DFT (r2SCAN) gives TbPd₅Ge (P4/mmm) a modulus of elasticity in shear of 57 GPa and an elastic modulus (E) of 152 GPa.
the study of doping limits (r2SCAN, against HSE06's band edges) predicts that Nd₂PdO₄ (Cmce) has an n-type Fermi-level pinning position below the conduction band edge of -0.43 eV and a VBM-referenced Fermi energy at the hole-doping limit of 0.65 eV.
r2SCAN+rVV10 gives the (210) surface of TiNbN2 (P4/mmm) a work function of 3.10 eV.
DFT (r2SCAN) gives AcNiSn (P2₁/c) a B_0 of 62 GPa.
r2SCAN+rVV10 predicts that HgC₂NH₈Br₃ (P2₁/m) has a modulus of elasticity in shear of 5 GPa and an elastic modulus (E) of 14 GPa.
DFT (r2SCAN) predicts that the (221) face of Y₆Al₃O (Cmc2₁) has a surface energy σ of 1.06 J m-2.
DFT (r2SCAN) gives the (100) surface of ZrTe2 (Fd-3m) (remark: on (100), nearest to Te and Zr) a final-state energy for H₂ dissociation onto adjacent sites (r2SCAN) of 0.40 eV.
DFT (r2SCAN) gives a Cuᵢ center in Ti₅NbC₄ (C2/m) a single-atom copper binding energy in the host of -2.21 eV, a relaxation volume of one Cu interstitial of 13.1 Å³ and a change in total cell magnetisation on addition of one copper atom of -2.44 Bohr magnetons.
hybrid DFT (HSE06) predicts that Ba3Fe3SbSi2O14 (P321) has an atomic volume of 14.5 Å³ per atom.
hybrid DFT (HSE06) predicts that Mg₃SeS₂ (P-3m1) has a magnetic moment of 0.00 Bohr magnetons per atom.
DFT (r2SCAN) gives CuZn₂GaTe₄ (I-4) a calculated VBM–CBM gap of 0.94 eV.
DFT (r2SCAN) predicts that vanadium arsenide (Fm-3m) (spin polarisation off) has an atomic volume of 15.7 Å³ per atom.
DFT (r2SCAN) gives PdCuH (P4/nmm) a mass density of 9.55 g cm⁻³, an energy relative to the most stable decomposition products of 63 meV per atom, an atomisation energy per atom of 3.47 eV/atom and a total density of states (TDOS) at E_F of 0.23 per eV per atom.
HSE06+D3 gives Ag2GeTe2S (Cmc21) a magnetic moment of 0.00 Bohr magnetons per atom.
r2SCAN+rVV10 gives LiEu₂Al (P4/mmm) an enthalpy of formation of -0.14 eV/atom.
r2SCAN+rVV10 gives a Cuᵢ center in Cd₇ZnTe₈ (F-43m) a relaxation volume of one Cu interstitial of 14.2 Å³ and a change in total cell magnetisation on addition of one copper atom of 0.00 Bohr magnetons.